At the r2SCAN level, trigonal In6TeSe2S3 (P3m1) (uniaxial strain ε = -2% along [11-20]) shows a calculated E_gap of 0.26 eV.
At the PBEsol+DMFT level, tetragonal Cr5Ir (P4/mmm) (-3% (001) biaxial strain) shows a calculated E_gap of 0.00 eV.
At the HSEsol level, monoclinic C2H8MgN2O4S2 (P2_1/c) (external pressure of 8 GPa) shows a calculated E_gap of 4.88 eV.
At the B1WC level, Ag3CuIn4Te8 (P-4) shows a calculated E_gap of 0.92 eV.
According to GW (G0W0@r2SCAN), stannite Cu2ZnSiTe4 (I-42m) has a calculated E_gap of 0.96 eV. In experiments on Cu2ZnSiTe4 (I-42m), the band gap is 1.47 eV (tetragonal).
At the HSE03 level, HfSe3 (Cmcm) (+0.5% biaxial strain in the (010) plane) shows a calculated E_gap of 0.76 eV. In experiments on unstrained HfSe3 (ZrSe3 type, P21/m), the optical gap is 1.02 eV (diffuse reflectance spectroscopy).
At the LDA level, trigonal ZrSnPtS6 (P-31c) shows a calculated E_gap of 1.11 eV.
According to PBEsol, cubic Hf4Zr4Mo3WIr4 (P-43m) (-1.5% (001) biaxial strain) has a calculated E_gap of 0.00 eV.